Simulation summary

When iron incorporated on the barium sublattice in rhombohedral BaTiO3 (R3m) is calculated with DD-RSH-CAM, the distance between Fe and its nearest neighbor O in the +2 charge state is 1.82 Å, the Fe displacement from the ideal lattice site, charge state +2 is 1.35 Å, the distance between Fe and its nearest neighbor O in the +1 charge state is 1.93 Å, the Fe displacement from the ideal lattice site, charge state +1 is 1.20 Å, the distance between Fe and its nearest neighbor O in the 0 charge state is 2.06 Å and the Fe displacement from the ideal lattice site, charge state 0 is 1.12 Å.